DFT results

We ran r2SCAN+rVV10 on polar orthorhombic (Pca21) Hf0.75Zr0.25O2 with Al on 12.5% of the cation sites and compensating vacancies on 3.12% of the O sites (stress-free, one quasi-random Hf21Zr7Al4O62 cell) and found that its average polar distortion amplitude per anion, measured from the fluorite positions is 0.194 Å.